Calculated properties

| crystal | symmetry | system | functional | result |
|---|---|---|---|---|
| LaSiC₆ | #2 | - | r2SCAN+D4 | magnetic moment 0.00 μB/atom |
| SnGe₂Si₂ | #82 | - | r2SCAN+rVV10 | formation energy 0.06 eV/atom |
| MgAl₂Te₂S₂ | #164 | - | r2SCAN+rVV10 | magnetic moment 0.00 μB/atom |
| YScS₃ | #70 | (100) slab | r²SCAN | ionization potential 5.49 eV |
| WSi | #129 | (001) slab | RPBE | adsorption energy of whole CO in RPBE -0.46 eV |
| Al₂Hf₅N₃ | #166 | O in dilute solid solution | r²SCAN | heat of solution of O on N's site -4.54 eV; heat of solution of O on N's site at saturation 0.95 eV; change of volume by one atom of O on N's site 0.1 Å³ |
| Ba₁₀(AsO₄)₆(O₂) | #147 | - | r²SCAN | magnetic moment 0.00 μB/atom |
| CdInAsTe | R3m | - | HSE06 | calculated least direct gap 0.38 eV; calculated band gap with spin-orbit coupling 0.13 eV |